Calculated properties

| Compound | Symmetry | Theory | Result |
|---|---|---|---|
| BiPdEr | No. 216 | optB88-vdW | average volume per atom 24.8 Å^3/atom |
| LiMgVO4 | Cmcm | r²SCAN+rVV10 | formation energy from the elements -2.77 eV per atom |